Computed values

HISS gives an In dangling bond (backed by two As and one O) with Si in place of the In near the interface of HfO2 on In-terminated InAs(001) (0.2 Å into the InAs from interface 1, the upper cation-terminated (001) face of InAs against HfO2) (remark: one site in one model; one charge is only metastable; the same calculation in HSE06 missed its lab check) a transition level above valence band of InAs (+1/0) of 1.10 eV.
HISS predicts that arsenic occupying an indium lattice site near the interface of Al$_{2}$O$_{3}$ on In-terminated InAs(001) (6.8 Å into the InAs from interface 1, the upper cation-terminated (001) face of InAs against Al2O3, at a site bonded to 4 As) (remark: one site in one model; one charge is only metastable; the same calculation in HSE06 missed its lab check) has a transition level above valence band of InAs (+1/0) of 0.69 eV.